Computed values

crystal & space group & system & method & remark & result \\
\hline
alpha-GeSe & - & Sr$_{\mathrm{Ge}}$ defect, μ$_i$ = μ$_i$(pure element) for every species & HSE & not checked against measurements & formation energy with Fermi level in mid gap -3.54 eV; most stable charge with Fermi level in mid gap 0.00 e; formation energy with Fermi level at valence band top (charge 0) -3.54 eV \\
rhombohedral Bi$_2$Se$_3$ & - & Au$_{\mathrm{i}}$ defect, μ$_i$ = μ$_i$(pure element) for every species & r2SCAN+rVV10 with HSE06 band edges & a lower state may be missing; not checked against measurements & formation energy with Fermi level in mid gap 0.85 eV; most stable charge with Fermi level in mid gap 1 e \\
zinc-blende GaSb & - & Li$_{\mathrm{i}}$ defect, μ$_i$ = μ$_i$(pure element) for every species & rev-vdW-DF2 with HSE06 band edges & an unsure finite-size correction; a lower state may be missing; not checked against measurements & formation energy with Fermi level in mid gap -0.34 eV; most stable charge with Fermi level in mid gap 1 e \\
InAl$_3$As$_4$ & P$\bar{4}$3m & Zr$_{\mathrm{In}}$ defect, ordered compound, μ$_i$ set to the pure elements & rev-vdW-DF2 with HSE06 band edges & not checked against measurements & formation energy with Fermi level in mid gap 0.34 eV; most stable charge with Fermi level in mid gap 1 e \\
GaAl$_7$N$_8$ & Cm & Pd$_{\mathrm{Al}}$ defect, ordered compound, not a random alloy, Wyckoff site 2a, 4 × N at d$_{avg}$ = 1.90 Å, Δμ$_i$ = 0 for every element i (relative to the pure element) & rev-vdW-DF2 with HSE06 band edges & not checked against measurements & formation energy with Fermi level in mid gap 7.32 eV; most stable charge with Fermi level in mid gap -1 e \\
zinc-blende BP & - & Au$_{\mathrm{B}}$ defect, μ$_i$ = μ$_i$(pure element) for every species & rev-vdW-DF2 with HSE06 band edges & not converged with the cell's size; not checked against measurements & formation energy with Fermi level in mid gap 4.96 eV; most stable charge with Fermi level in mid gap 0.00 e \\
zinc-blende ZnS & - & Ta$_{\mathrm{i}}$ defect, μ$_i$ = μ$_i$(pure element) for every species & HSE & a lower state may be missing; a hybrid suits this metal reservoir poorly; not checked against measurements & formation energy with Fermi level in mid gap 4.12 eV; most stable charge with Fermi level in mid gap 2 e; formation energy with Fermi level at valence band top (charge +3) 0.05 eV; formation energy with Fermi level at valence band top (charge +2) 0.74 eV; formation energy with Fermi level at valence band top (charge +1) 3.09 eV; formation energy with Fermi level at valence band top (charge -1) 9.36 eV \\
GaAl$_3$P$_4$ & P$\bar{4}$3m & Cu$_{\mathrm{Al}}$ defect, ordered compound, μ$_i$ set to the pure elements & HSE & not checked against measurements & formation energy with Fermi level in mid gap 2.76 eV; most stable charge with Fermi level in mid gap -1 e; formation energy with Fermi level at valence band top (charge +1) 3.19 eV; formation energy with Fermi level at valence band top (charge 0) 3.24 eV; formation energy with Fermi level at valence band top (charge -1) 3.92 eV; formation energy with Fermi level at valence band top (charge -2) 5.14 eV \\